Simulation summary

Formula  Symmetry  Case  Theory  Surface energy [J/m²]
LaCuCoP₂  I4̄m2  (100) facet, 7.9 Å film  DFT-PBEsol  1.3
Li2SrSe2  P-3m1  (11-20) surface, 10.7 Å film  DFT-HSE06  0.6
Co₃PdNi₃  I4mm  (100) facet, 3.8 Å film  DFT-PBEsol  2.6
Nb₂Mo₃  R3̄m  (101̄1) facet, 11.2 Å film  r2SCAN+rVV10  3.5